Crystal, Functional, Remark, Result
the reaction Al(C2H5)(Cp)* → Al(C2H5)* + (Cp)* on Al-terminated RuAl(100), rev-vdW-DF2, "this method missed its lab check; the barrier may be too low, as DFT didn't follow the whole path", "intrinsic activation energy of the surface step, from the adsorbed reactant 0.96 eV"
surface reaction CCO_ads → C2_ads + O_ads on single-crystal Rh(111), RPBE//rev-vdW-DF2, -, "intrinsic activation energy of the surface step, from the adsorbed reactant 3.08 eV"
elementary step cyclo[C(C(C)(CH2))CHCHC(CH2)CHCH]* -> cyclo[C(C(C)(CH))CHCHC(CH2)CHCH]* + H* on the Ru(0001) surface, r2SCAN+rVV10//rev-vdW-DF2, the same calculation in rev-vdW-DF2 missed its lab check, "intrinsic activation energy of the surface step, from the adsorbed reactant 0.68 eV"
CH* → C* + H* on Ir(111), optB88-vdW//rev-vdW-DF2, the same calculation in rev-vdW-DF2 missed its lab check, "intrinsic activation energy of the surface step, from the adsorbed reactant 1.17 eV"
CH3CH(a) → CH3(a) + CH(a) at the Si-terminated TaSi2(10-12) surface, RPBE//rev-vdW-DF2, -, "intrinsic activation energy of the surface step, from the adsorbed reactant 1.80 eV"
the reaction MoO* → Mo* + O* on Mo(111), optB88-vdW//rev-vdW-DF2, the same calculation in rev-vdW-DF2 missed its lab check, "intrinsic activation energy of the surface step, from the adsorbed reactant 0.86 eV"
the reaction cyclo[CH(SiCl2)CHCHCHCH]* → (Cp)* + SiCl2* on Si-terminated Mo3Si(110), RPBE//rev-vdW-DF2, "the barrier may be far too high, as the path may not begin at the reactant's lowest pose", "intrinsic activation energy of the surface step, from the adsorbed reactant 0.78 eV"
splitting of chemisorbed SiHBr3 into adsorbed SiBr3 and a hydrogen adatom on Si-terminated MoSi2(112) with the tetragonal structure, optB88-vdW//rev-vdW-DF2, the same calculation in rev-vdW-DF2 missed its lab check, "intrinsic activation energy of the surface step, from the adsorbed reactant 0.45 eV; transition-state energy relative to the gas-phase reactant -0.17 eV"
reaction C2H6* → C2H5* + H* on Si-terminated ZrSi2(021) (axes c < a < b), optB88-vdW//rev-vdW-DF2, "the same calculation in rev-vdW-DF2 missed its lab check; the barrier may be too low, as DFT didn't follow the whole path", "intrinsic activation energy of the surface step, from the adsorbed reactant 1.25 eV; transition-state energy relative to the gas-phase reactant 0.99 eV"
the reaction Mo(NH3)I* → Mo(NH2)I* + H* on Mo/N-terminated β-Mo2N(001), r2SCAN+rVV10//rev-vdW-DF2, the same calculation in rev-vdW-DF2 missed its lab check, "intrinsic activation energy of the surface step, from the adsorbed reactant 0.88 eV"
reaction Ti(N(CH3)2)2(NH2)Cl* → Ti(N(CH3)2)2(NH2)* + Cl* on N/Ti-terminated TiN(100), r2SCAN+rVV10//rev-vdW-DF2, the same calculation in rev-vdW-DF2 missed its lab check; the top lies below the separated reactants or products, "intrinsic activation energy of the surface step, from the adsorbed reactant 1.19 eV"
CH3CNHCH3* → CH3CNHCH2* + H* on Ni/Si-terminated NiSi(111), r2SCAN+rVV10//rev-vdW-DF2, the same calculation in rev-vdW-DF2 missed its lab check, "intrinsic activation energy of the surface step, from the adsorbed reactant 1.65 eV"
TiCl3(a) → TiCl2(a) + Cl(a) step on the C49-TiSi2(021) slab terminated by Si (bulk cell with a < c < b), optB88-vdW//rev-vdW-DF2, the same calculation in rev-vdW-DF2 missed its lab check; the surface itself rearranges, "intrinsic activation energy of the surface step, from the adsorbed reactant 0.43 eV"
CCCCC(a) → CCC(a) + C2(a) at the Si-terminated CoSi2(111) surface, r2SCAN+rVV10//rev-vdW-DF2, the same calculation in rev-vdW-DF2 missed its lab check; the surface itself rearranges, "intrinsic activation energy of the surface step, from the adsorbed reactant 1.64 eV"
elementary step *Al(CH3CH(CH2)CH3)2Cl → *Al(CH3CH(CH2)CH3)Cl + *CH3CH(CH2)CH3 over the Al–Rh-terminated RhAl (110) facet, rev-vdW-DF2, this method missed its lab check; an adsorbate has partly split, "intrinsic activation energy of the surface step, from the adsorbed reactant 0.47 eV"